First-principles data

Q: What does r2SCAN-D4//ωB97X-D3(BJ) give for the gas-phase dissociative electron attachment e⁻ + Ti(allyl)Cl3 → TiCl3⁻ + allyl (remark: not checked against measurements)?
A: The thermochemical threshold Eth(0 K) is 0.00 eV.

Task: estimate the r2SCAN+rVV10 result for polar orthorhombic (Pca21) ZrO2 with Sc on 12.5% of the cation sites and F on 6.25% of the anion sites (stress-free, one quasi-random Zr28Sc4O60F4 cell).
Answer: volume per cation site 33.85 Å³ and mean polar displacement of the anions from their fluorite sites 0.286 Å